DFT results

PtY<sub>2</sub>Si<sub>3</sub> (space group No. 191); SCAN; density of states N(E) averaged over approximately E<sub>F</sub> ± 0.4 eV 0.296 states/eV per atom